Computed values

Task: estimate the HSE06-D3//r²SCAN+rVV10 result for SiMe4 adsorbed on α-cristobalite SiO2(101) with 2.4 OSiMe3 and 2.4 OH per nm² (molecular adsorbate, areal density 0.61 nm⁻²) (remark: not checked against measurements; distant slab atoms move, so it may depend on the cell's size; one of several forms of this termination).
Answer: adsorption energy E_ads (negative = exothermic) -0.41 eV

Q: What does rev-vdW-DF2//r²SCAN+rVV10 give for SiMe3(NMe2) adsorbed on Si(100)-(2×1), with one Cl on each dimer atom (molecular adsorbate, areal density 0.85 nm⁻²) (remark: not checked against measurements)?
A: The adsorption energy E_ads (negative = exothermic) is -0.44 eV.

Task: estimate the RPBE-D3//r²SCAN+rVV10 result for fluorinated m-HfO2(-111) (18.3 F/nm²) with adsorbed CH3 (molecular adsorbate, areal density 0.76 nm⁻²) (remark: not checked against measurements; the surface is metastable, as it has a lower form).
Answer: adsorption energy E_ads (negative = exothermic) -0.20 eV